{"compound": "B1 tantalum carbide", "system": "Y replacing Ta (YTa), 1 in every 16 substituted", "method": "r²SCAN+SOC", "remark": "doubtful", "energy of substitution [eV]": 0.70}
{"compound": "MnCoPdNi", "space_group": "P4₂/mmc, no. 131", "system": "Au replacing Co (AuCo), 1 in every 8 substituted", "method": "BEEF-vdW", "remark": "doubtful: it includes the strain energy of another functional's geometry", "energy of substitution [eV]": -0.25}
{"compound": "Sr2AgAuO4", "space_group": "C2/m", "system": "Na substituting for Sr, 1 in 6", "method": "DFT-LDA", "remark": "doubtful: it includes the strain energy of another functional's geometry", "energy of substitution [eV]": 4.03}
{"compound": "Nb₅Se₄", "space_group": "I4/m, no. 87", "system": "Ti replacing Nb (TiNb) (7-fold site), 1 in every 15 substituted", "method": "r2SCAN meta-GGA", "energy of substitution [eV]": -0.96}
{"compound": "LiLuPdGe", "space_group": "F-43m, no. 216", "system": "Zr replacing Lu (ZrLu), 1 in every 8 substituted", "method": "r2SCAN meta-GGA", "remark": "doubtful", "energy of substitution [eV]": 0.88}
{"compound": "α-magnesium silver antimonide", "system": "Bi replacing Sb (BiSb), 1 in every 8 substituted", "method": "PET-OMAD-S (machine-learned potential)", "energy of substitution [eV]": 0.32}
{"compound": "La₂Ag₂O₅", "space_group": "C2/m, no. 12", "system": "Hg replacing Ag (HgAg), 1 in every 8 substituted", "method": "PET-MAD-S 1.6 (machine-learned potential)", "energy of substitution [eV]": 0.27}
{"compound": "Ta₄W₅", "space_group": "I4/mmm, no. 139", "system": "vanadium replacing W (next to 8 W), 1 in every 15 substituted", "method": "vdW-DF-cx", "remark": "doubtful: it includes the strain energy of another functional's geometry", "energy of substitution [eV]": 0.26}
{"compound": "Ba₄O₃", "space_group": "P-43m, no. 215", "system": "Ca replacing Ba (CaBa), 1 in every 16 substituted", "method": "DFT-LDA", "remark": "doubtful: it includes the strain energy of another functional's geometry", "energy of substitution [eV]": -0.38}
{"compound": "Na₂AgTlF₆", "space_group": "R3, no. 146", "system": "Pb replacing Tl (PbTl), 1 in every 4 substituted", "method": "PET-OMat-S (machine-learned potential)", "energy of substitution [eV]": -0.99}
{"compound": "Cd2SnO4", "space_group": "Pbam", "system": "Zr substituting for Cd, 1 in 8", "method": "r2SCAN meta-GGA", "remark": "doubtful", "energy of substitution [eV]": -3.65}
{"compound": "2H-tantalum disulfide", "space_group": "P6₃/mmc, no. 194", "system": "Mg replacing Ta (MgTa), 1 in every 8 substituted", "method": "r²SCAN-L", "remark": "doubtful: it includes the strain energy of another functional's geometry", "energy of substitution [eV]": 1.88}
{"compound": "V₈Rh", "space_group": "I4/mmm, no. 139", "system": "Ti replacing vanadium (Ti_V) (next to 8 V), 1 in every 24 substituted", "method": "HSE06 hybrid DFT", "energy of substitution [eV]": 0.44}
{"compound": "La₂Pt₃Zn₂", "space_group": "P2₁/m, no. 11", "system": "Li replacing Zn (LiZn), 1 in every 8 substituted", "method": "r2SCAN meta-GGA", "energy of substitution [eV]": 0.16}
{"compound": "chalcopyrite CuGaSe2", "space_group": "I-42d", "system": "Zr substituting for Cu, 1 in 8", "method": "DFT (PBEsol)", "remark": "doubtful", "energy of substitution [eV]": 1.15}
{"compound": "GeCr2VSe6", "space_group": "R3", "system": "Al substituting for Ge, 1 in 4", "method": "MACE-MPA-0 (machine-learned potential)", "energy of substitution [eV]": -1.59}